DFT results

W3Te4 (P63/m)
functional: SOGGA
DOS near E$_{F}$ (about ±0.4 eV): 0.556 states/eV per atom

strontium bismuth antimonide (Sr$_{2}$BiSb$_{2}$) (Immm, No. 71), on the lattice of Ba2BiSb2
functional: r²SCAN
DOS near E$_{F}$ (about ±0.2 eV): 0.404 states/eV per atom

Ta-Nb-In compound TaNbIn (I4mm, No. 107)
functional: rVV10
formation enthalpy: 0.1 eV per atom

YAgSeS (P3m1, No. 156), +1% biaxial strain in the (0001) plane
functional: GGA-PBEsol
remark: without LO-TO splitting
highest optical phonon frequency at Γ: 319 cm⁻¹

SnSi$_{6}$C (P$\bar{4}$2m, No. 111), +1.2% biaxial strain in the (001) plane
functional: SCAN+rVV10
cell volume per atom: 19 Å³ per atom

In$_{3}$Ga$_{5}$P$_{2}$As$_{6}$ (R3m, No. 160)
functional: HSE
cell volume per atom: 24 Å³ per atom

ZnAsP (I2$_{1}$2$_{1}$2$_{1}$, No. 24)
functional: HSE
effective mass of electrons: 0.23 m₀

strontium magnesium tin nitride (SrMg$_{3}$SnN$_{4}$) (Cm, No. 8)
functional: GGA-PBEsol
lowest optical phonon frequency at Γ (imaginary shown as negative): 57.71 cm⁻¹

lanthanum platinum copper phosphide (La$_{2}$PtCuP$_{2}$) (P$\bar{6}$m2, No. 187)
functional: rMS-RPBEl
formation enthalpy: -1.2 eV per atom

V2TaNbC4 (Pmmm)
functional: PET-OMAD-S (machine-learned potential)
bulk elastic modulus: 285 GPa

magnesium zinc oxide (MgZn$_{4}$O$_{5}$) (I$\bar{4}$m2, No. 119)
functional: vdW-DF2
remark: without LO-TO splitting
highest optical phonon frequency at Γ: 575 cm⁻¹

Ca-Ag-In compound CaAgIn$_{2}$ (R3m, No. 160)
functional: WC
formation enthalpy: -0.3 eV per atom